Calculated properties

Formula  Symmetry  Case  Theory  Remark  Result
SnF₄(001) surface  -  reaction Sn* + 4 F* + 4 Sn(acac)2(g) → Sn vacancy + Sn(acac)4(g) + 4 SnF(acac)(g) at a top Sn atom (originally bonded to 6 F), 1.65 nm² slab cell  rev-vdW-DF2//r2SCAN+rVV10  r2SCAN+rVV10 missed its lab check on which materials etch  overall reaction energy per atom removed 2.82 eV
amorphous Si₃N₄ with surface densities of 4.3 NH₂ and 4.3 NH per nm²  -  reaction [C5H7O2]* + Ru(cymene)(chd) → [C5H7O2]Ru(cymene)* + chd (Ru(cymene)(chd) = (1,3-cyclohexadiene)(p-cymene)ruthenium) at a full inhibitor layer of acetylacetone (enol) (bound by Hacac + NH2* → C5H7O2* + NH3; 3.4 per nm²), less one molecule per cell,, in-plane cell area 1.16 nm²  r2SCAN+rVV10  not checked against measurements; a spectator ligand has slipped on or left its metal; its edge-sharing tetrahedra may be unusually reactive; one patch of a glass that a learned potential made; the slab has a lower form  energy of the separated products relative to the separated reactants 2.12 eV
gaseous TaH2Cl  -  name: chlorodihydridotantalum  binary-encounter-Bethe (BEB) theory on Hartree-Fock orbitals with an ωB97M-V threshold  not checked against measurements; Hartree-Fock's electronic state may differ from DFT's  rate coefficient for ionization by electron impact (Maxwell–Boltzmann distribution, k_BT_e = 2 eV) 5.1e-16 m³/s; rate coefficient for ionization by electron impact (Maxwell–Boltzmann distribution, k_BT_e = 3 eV) 3.2e-15 m³/s; rate coefficient for ionization by electron impact (Maxwell–Boltzmann distribution, k_BT_e = 5 eV) 1.7e-14 m³/s; rate coefficient for ionization by electron impact (Maxwell–Boltzmann distribution, k_BT_e = 10 eV) 7.8e-14 m³/s
elementary step Al(CH₃)₂* + RuCl₂(CO)₃* → Al(CH₃)₂Cl* + RuCl(CO)₃* on Al-terminated RuAl(100)  -  -  rev-vdW-DF2  this method puts whole depositions too far uphill  ΔE_rxn (species adsorbed separately) -1.31 eV
underdense amorphous InGaZnO₄ of density 4.75 g/cm³  -  O atom (bonded to 1 In and 3 Zn; 3.25 Å from the defect) at interstitial H (charge +1; as a hydroxyl; nearest metals In at 2.6 Å, In at 2.6 Å, Zn at 2.8 Å, In at 2.8 Å and Zn at 3.0 Å)  HSE06 on r2SCAN geometries  such values missed their lab check; a learned potential made the glass  nuclear quadrupole coupling constant C_Q of ¹⁷O 1.86 MHz
rutile TiO2 with 2 Al for Ti and 1 O vacancy in 16 formula units  -  lowest arrangement found, (110) film clamped to the lattice of SnO2, space group P1, the ideal rutile cell's axes a ≤ b  PBEsol on r2SCAN+rVV10 geometries  this method missed its lab check; the rutile cell can't hold a distortion that may lower it; for one orientation of the dopants  optical dielectric constant along the a axis 5.78; electronic dielectric constant ε∞ along b 5.81; high-frequency relative permittivity parallel to the c axis 6.57
amorphous Ta₂O₅ film surface with an areal OH density of 4.7/nm²  -  reaction O-[C3H9Si]* + Hf(NMe2)4 → O-Hf(NMe2)3* + [C3H9Si]NMe2 (Hf(NMe2)4 = tetrakis(dimethylamido)hafnium) at a full inhibitor layer of (dimethylamino)trimethylsilane (bound by SiMe3(NMe2) + H* → SiC3H9* + C2H7N; 3.9 per nm²), less one molecule per cell,, in-plane cell area 1.27 nm²  ωB97M-V//r2SCAN+rVV10  not checked against measurements; from a constrained structure, not a true saddle; one patch of a glass that a learned potential made; the slab has a lower form  apparent barrier (transition state vs. separated reactants) 0.95 eV; activation barrier from the adsorbed state 1.62 eV
Ni1 Sc1 Sn1  P-62m  r2SCAN-optimized geometry  r2SCAN + SOC  -  a-axis ρ₀λ figure of merit in the constant-mean-free-path approximation 161 ×10⁻¹⁶ Ω m²; (ρ₀λ)_c, constant mean free path 10.0 ×10⁻¹⁶ Ω m²; ρλ product (constant mean free path, from the direction-averaged conductivity) 26.8 ×10⁻¹⁶ Ω m²
amorphous indium gallium zinc oxide (In:Ga:Zn = 1:3:6 in atomic ratio) with interstitial hydrogen  -  q = -1, hydroxyl, r(O–Ga) = 1.87 Å, r(O–Zn) = 2.08 Å, r(H···O) = 1.78 Å for the next-nearest O  r2SCAN  a learned potential made the glass; this method's wavenumbers just missed their lab check  O-H stretching frequency in the harmonic approximation 3223 cm^-1; O-H bond length 0.990 Å; Bader charge of H 0.62 e
nitrogen substituting for oxygen in amorphous gallium zinc oxide with Ga:Zn = 1:5  -  at the oxygen site bound to gallium at 1.80 and 1.82 Å and to zinc at 1.96 Å before defect formation  HSE06 (relaxed in HSE06)  a learned potential made the glass; not checked against measurements, and a related check on crystals missed; one site in one model; includes a lasting rearrangement of the glass  donor ionization energy (+/0) 1.67 eV; (+/-) charge transition level above the VBM 1.41 eV; (+/0) charge transition level above the VBM 0.92 eV
gaseous Nb(vinyl)F4⁺  -  doublet, cation of: tetrafluoro(vinyl)niobium  ωB97X-D3(BJ)  -  ZPE correction 1.331 eV
clean (110) facet of Mo  -  reaction Mo(NMe2)4 → Mo(NMe2)3* + NMe2* (Mo(NMe2)4 = tetrakis(dimethylamido)molybdenum) at a full inhibitor layer of aniline (bound by aniline → C6H6N* + ½ H2; 2.6 per nm²), less one molecule per cell,, in-plane cell area 1.54 nm²  rev-vdW-DF2//r2SCAN+rVV10  not checked against measurements  ΔE_rxn (separated reactants → adsorbed products) -0.38 eV
H-transfer step from adsorbed CH₃CH₂CH₂ to the Ir(211) surface, CH₃CH₂CH₂* → CH₃CHCH₂* + H*  -  -  optB88-vdW//rev-vdW-DF2  not checked against measurements  ΔE_rxn (species adsorbed separately) -0.71 eV
gaseous TaCl4(OEt)  -  name: tetrachloro(ethoxo)tantalum  ωB97M-V without VV10//ωB97X-D3(BJ)  -  dipole moment μ 3.71 D
gas-phase dissociative ionization e⁻ + RhCp(C2Me2)(CO) → Rh(C2Me2)(CO)⁺ + Cp + 2 e⁻  -  C2Me2: 2-butyne  r2SCAN-D4//ωB97X-D3(BJ)  not checked against measurements  thermochemical reaction threshold ΔE(0 K) 10.11 eV
free-standing (111) slab of monoclinic (P21/c) HfO₂ with 5 cation layers  -  surface loading of 1 NH₃ for every 49 Å² of each face  r2SCAN+rVV10  the same calculation in HSE06 missed its lab check; sensitive to the arrangement of H; the k-mesh can miss a band edge  ionization energy from the bulk VBM averaged over both surfaces 6.14 eV